Crystal; Case; Theory; Remark; Result
amorphous gallium zinc oxide with an atomic Ga:Zn ratio of 2:1; "Ga atom (bonded to 4 O and 1 H; to 4 O without the defect; 1.99 Å from the defect) at an O vacancy holding one H (charge +1; as H on metal; the missing O was bonded to 2 Ga and 1 Zn; nearest metals Ga at 1.6 Å, Zn at 2.4 Å, Ga at 2.4 Å, Ga at 3.1 Å and Ga at 3.1 Å)"; LAK on r2SCAN geometries; "such values missed their lab check; a learned potential made the glass"; quadrupole coupling C_Q of ⁷¹Ga 28.3 MHz
amorphous In-Ga oxide (In:Ga = 1:5); "Ga atom (bonded to 5 O; 3.72 Å from the defect) at an O vacancy holding two H (charge +2; as one H on metal and a hydroxyl; the missing O was bonded to 3 Ga; nearest metals Ga at 1.9 Å, Ga at 2.2 Å, Ga at 2.3 Å, In at 3.5 Å and Ga at 3.7 Å)"; LAK on r2SCAN geometries; "such values missed their lab check; a learned potential made the glass"; quadrupole coupling C_Q of ⁷¹Ga 13.4 MHz
amorphous In-Ga-Zn oxide (In:Ga:Zn = 3:2:1); "Ga atom (with a share of the trapped electrons; neighbours O at 1.85, 1.94, 2.00 and 2.08 Å; nearest metal In at 2.89 Å; 1.77 Å from the defect) at an O vacancy (charge 0; the missing O was bonded to 2 In, 1 Ga and 1 Zn; nearest metals In at 1.7 Å, Ga at 1.8 Å, Zn at 2.2 Å, In at 2.4 Å and In at 3.4 Å)"; LAK on r2SCAN geometries; "such values missed their lab check; a learned potential made the glass"; "quadrupole coupling C_Q of ⁷¹Ga -16.1 MHz; field-gradient asymmetry η 0.46"
amorphous indium gallium oxide with an atomic In:Ga ratio of 1:2; "Ga atom (bonded to 5 O; 2.31 Å from the defect) at interstitial H (charge -1; as a hydroxyl; nearest metals Ga at 2.3 Å, Ga at 2.5 Å, Ga at 2.5 Å, Ga at 2.6 Å and In at 3.0 Å)"; HSE06 on r2SCAN geometries; "such values missed their lab check; a learned potential made the glass; metals trap two of the electrons, and in HSE06 such forms are almost never as stable as charge +1; includes a lasting rearrangement of the glass"; quadrupole coupling C_Q of ⁷¹Ga 16.5 MHz